At the r²SCAN on r²SCAN+rVV10 geometries level, an Al atom (in C2H5Al; bonded to C, and to 3 O of the surface) of the adsorbed product of the step O-H* + O-AlEt2* → (O)2AlEt* + C2H6 (earlier: AlEt3 monomer binds at O-H and loses Et as C2H6) on hydroxylated α-Al2O3(0001), with 15.3 bridging OH per nm² (coverage 0.73 per nm²) (remark: the product may have lower forms) shows a Bader charge of Al (ground state) of 2.40 e, a Bader charge of Al (with the core hole, counting its charge) of 2.71 e and an adsorbate's gain of Bader electrons with the core hole (which overstates the charge transfer) of 0.36.
According to r²SCAN on r²SCAN+rVV10 geometries, a surface Al atom (bonded to 3 N, and to N of the adsorbate; level with the adsorbate-free surface's top heavy atom) beside intact adsorbed NH3 on bare AlN(10-10) (coverage 1.08 per nm²) has a Bader charge of Al (ground state) of 2.40 e and a Bader charge of Al (with the core hole, counting its charge) of 2.70 e.
According to r²SCAN on r²SCAN+rVV10 geometries, a surface Al atom (bonded to 6 Ru and 3 Al, and to Cl of the adsorbate; level with the adsorbate-free surface's top heavy atom) beside reacted AlCl3 (split into AlCl2 (on Ru) and Cl (on Al and Ru)) on bare, unpassivated (110) RuAl (1.00 nm⁻² coverage) (remark: other products may be lower) has a Bader charge of Al (ground state) of 1.93 e and a Bader charge of Al (with the core hole, counting its charge) of 0.54 e.
At the r2SCAN level, vacancy-mediated aluminum diffusion in titanium disilicide (TiSi<sub>2</sub>) (space group Fddd) (substitutional on the Si site, paired with V_Si, lattice parameters a < b < c) shows a Bader charge of Al (at the transition state) of 0.98 e, a magnetic moment of Al (at the transition state) of 0.0 μB, a relaxation volume (at the transition state) of 5.2 Å³, a shortest Al-Si distance (at the transition state) of 2.55 Å and a shortest Al-Ti distance (at the transition state) of 2.61 Å.
According to r²SCAN on r²SCAN+rVV10 geometries, a surface Al atom (bonded to 6 Ni and 4 Al, and to O of the adsorbate; 0.1 Å above the adsorbate-free surface's top heavy atom) beside intact adsorbed H2O2 on bare, unpassivated (110) NiAl (1.08 nm⁻² coverage) (remark: at best metastable, as a reacted form is lower) has a Bader charge of Al (ground state) of 1.75 e and a Bader charge of Al (with the core hole, counting its charge) of 0.30 e.
At the r²SCAN on r²SCAN+rVV10 geometries level, an Al atom (in C2H6Al; bonded to 2 C, and to 3 Ru of the surface) of the adsorbed product of the step AlMe3 → AlMe2* + Me* on bare Ru(0001) (coverage 0.99 per nm²) (remark: the product may have lower forms) shows a Bader charge of Al (ground state) of 2.03 e, a Bader charge of Al (with the core hole, counting its charge) of 1.23 e and an adsorbate's gain of Bader electrons with the core hole (which overstates the charge transfer) of 1.55.